{"compound": "MgHg2Te3", "space_group": "I-4m2", "method": "r2SCAN", "lattice constant a [Å]": 4.641, "lattice constant c [Å]": 19.46, "density [g/cm³]": 6.405, "mean distance to the nearest neighbour [Å]": 2.820, "shortest distance between two atoms [Å]": 2.796}